Calculated properties

- Nb14PtRu (space group Cmmm), neutral H interstitial (H_{i}), supercell size: 32 atoms, reference: pure elements: r2SCAN energy of formation -0.40 eV
- MnPdP (space group P-62m), neutral Mn vacancy, 27-atom cell, from the pure elements: r2SCAN (remark: doubtful) energy of formation 0.64 eV
- Ge2La6Se3Si (space group C2/m), neutral Ge vacancy defect (VGe), supercell size: 36 atoms, reference: pure elements: HSE06 (remark: doubtful: it includes the strain energy of another functional's geometry) energy of formation 1.87 eV
- Ge5Si9Sn2 (space group P1), neutral Sn vacancy defect (VSn) (next to 1 Ge and 3 Si), supercell size: 32 atoms, reference: pure elements: SCAN+rVV10 (remark: doubtful: it includes the strain energy of another functional's geometry) energy of formation 1.98 eV
- TiVC (space group I-4m2), neutral C vacancy (next to 2 Ti and 4 V), 30-atom cell, from the pure elements: LDA (remark: doubtful: it includes the strain energy of another functional's geometry) energy of formation 2.86 eV
- SrZrTeO6 (space group P312), neutral Li interstitial, 27-atom cell, from the pure elements: SevenNet-l3i5 (machine-learned potential) energy of formation -1.55 eV
- Cd4S5Te3Zn4 (space group P3m1), neutral Te vacancy defect (VTe) (next to 4 Zn), supercell size: 48 atoms, reference: pure elements: r2SCAN energy of formation 3.47 eV
- Ba6RhSb2 (space group P31m), neutral Sb interstitial, 27-atom cell, from the pure elements: PBEsol energy of formation -2.15 eV
- SSe7TaW3 (space group P3m1), neutral Ta-on-W antisite defect (TaW) (site 1 of 3), supercell size: 36 atoms, reference: pure elements: HSE06 (remark: doubtful: it includes the strain energy of another functional's geometry) energy of formation -0.78 eV
- SbSc4Te3 (space group I4/mmm), neutral Sc interstitial (Sc_{i}), supercell size: 32 atoms, reference: pure elements: HSE06 (remark: doubtful: it includes the strain energy of another functional's geometry) energy of formation 3.98 eV
- Mg3Y3Au2Al (space group P-62m), neutral Mg vacancy, 27-atom cell, from the pure elements: SevenNet-0 (machine-learned potential) energy of formation 0.55 eV
- H4Na2Ni (space group I4/mmm), neutral Li interstitial (Li_{i}), supercell size: 35 atoms, reference: pure elements: mBEEF (remark: doubtful: it includes the strain energy of another functional's geometry) energy of formation 1.37 eV
- Co6ScTi5 (space group Immm), neutral Ti vacancy defect (VTi) (site 1 of 3), supercell size: 24 atoms, reference: pure elements: r²SCAN+rVV10 energy of formation 3.21 eV
- Ba9In4N (space group P-1), neutral Ba vacancy (3-fold site), 28-atom cell, from the pure elements: r2SCAN energy of formation 1.61 eV
- Cu2InPd (space group P4/mmm), neutral Cu vacancy defect (VCu), supercell size: 32 atoms, reference: pure elements: r²SCAN+D3(BJ)-ATM energy of formation 0.47 eV
- Nb5Mo5Si6 (space group P1), neutral Si vacancy (site 4 of 5), 32-atom cell, from the pure elements: PBEsol energy of formation 3.94 eV
- Cu2Ti3O8 (space group C2/m), neutral Ti vacancy (site 1 of 2), 26-atom cell, from the pure elements: WC (remark: not the ground state; doubtful: it includes the strain energy of another functional's geometry) energy of formation 11.64 eV
- ScPt2Zn2Ga2 (space group R-3m), neutral Zn-on-Sc antisite, 28-atom cell, from the pure elements: PBEsol energy of formation 2.23 eV
- AgCu3 (space group P4/mmm), neutral Cu vacancy defect (VCu) (next to 4 Ag and 8 Cu), Cu-rich limit, 32-atom supercell: PET-MAD-S 1.6 (machine-learned potential) energy of formation 0.93 eV
- Pt5Se9Te (space group P1), neutral Pt vacancy defect (VPt) (site 2 of 5), supercell size: 30 atoms, reference: pure elements: MACE-MPA-0 (machine-learned potential) (remark: doubtful: it includes the strain energy of another functional's geometry) energy of formation 2.06 eV
- BaIn2Sb (space group P4mm), neutral In-on-Ba antisite defect (InBa), supercell size: 32 atoms, reference: pure elements: SevenNet-0 (machine-learned potential) (remark: doubtful: it relaxed to a cell whose proportions differ from the given one's by over 8%) energy of formation 2.15 eV
- Hf2Se8TiZr (space group P3m1), neutral F interstitial (F_{i}), supercell size: 36 atoms, reference: pure elements: r2SCAN (remark: doubtful: it includes the strain energy of another functional's geometry) energy of formation -1.49 eV
- Mg3LaAl8 (space group P3), neutral Al vacancy (site 1 of 4), 36-atom cell, from the pure elements: OFR2 (remark: doubtful: it includes the strain energy of another functional's geometry) energy of formation 0.62 eV
- GaGe2V5 (space group C2/c), neutral Ge-on-Ga antisite defect (Ge_{Ga}), supercell size: 32 atoms, reference: pure elements: PBEsol energy of formation -0.43 eV
- BiZr (space group P213), neutral Zr interstitial (Zr_{i}), Zr-rich limit, 32-atom supercell: BEEF-vdW (remark: doubtful: it includes the strain energy of another functional's geometry) energy of formation 4.50 eV
- La2Sb (space group P4/nmm), neutral La vacancy defect (VLa) (5-fold site), La-rich limit, 24-atom supercell: LDA (remark: doubtful: it includes the strain energy of another functional's geometry) energy of formation 2.55 eV
- Cd5PbS6 (space group Pm), neutral Cd vacancy defect (VCd) (site 3 of 5), supercell size: 24 atoms, reference: pure elements: HSE06 (remark: doubtful: it includes the strain energy of another functional's geometry) energy of formation 3.80 eV
- BrCa2H3 (space group P-3m1), neutral Br vacancy defect (VBr), supercell size: 54 atoms, reference: pure elements: LDA (remark: doubtful: it includes the strain energy of another functional's geometry) energy of formation 5.01 eV
- PdSSn (space group Pca21), neutral Sn-on-Pd antisite defect (SnPd), supercell size: 24 atoms, reference: pure elements: PBEsol energy of formation 1.95 eV
- ScMo2Al4 (space group I4/mmm), neutral Mo vacancy, 28-atom cell, from the pure elements: AM05 (remark: doubtful: it includes the strain energy of another functional's geometry) energy of formation 2.20 eV
- AlCu2Ti3 (space group P4/mmm), neutral Al vacancy defect (VAl), supercell size: 24 atoms, reference: pure elements: PET-MAD-S 1.6 (machine-learned potential) energy of formation 2.77 eV
- BiIn2LaSe4 (space group P2/m), neutral In vacancy defect (VIn) (site 2 of 2), supercell size: 32 atoms, reference: pure elements: PBEsol energy of formation 0.42 eV